Simulation summary

At the r2SCAN+rVV10 level, the non-polar Pbcn phase of HfO$_{2}$ with 3.12% of the cations replaced by Ba and 1.56% of the O sites vacant for charge compensation (ε$_{xx}$ = ε$_{yy}$ = +1% referred to the polar phase's (001) plane, this phase's own lowest-energy orientation, one SQS realization, Hf$_{31}$BaO$_{63}$) shows an effective number of nearest neighbors of Ba of 6.1, a mean interatomic distance from Ba to its bonded neighbors of 2.602 angstrom, an effective number of nearest neighbors of Hf of 5.8, a mean interatomic distance from Hf to its bonded neighbors of 2.095 angstrom, an effective number of nearest neighbors of O of 2.9 and a mean interatomic distance from O to its bonded neighbors of 2.097 angstrom.